- CoB (cobalt boride) in #62, ε_biax = -1.6% in the (001) plane: WC density of states within about 0.2 eV of the Fermi energy 0.184 states/eV per atom
- HgCu2SiS2Se2 in #42: DFT-LDA electron effective mass m* 0.10 m0